Simulation summary

scandium trialuminide (Al3Sc) (Pm-3m), L12 phase, triaxial (hydrostatic) tensile loading by RPBE (remark: not checked against measurements; in r2SCAN an instability sets in before the peak) => theoretical isotropic tensile strength σth (first peak in true stress) 13.4 GPa, nominal mean linear strain at the stress peak 16 %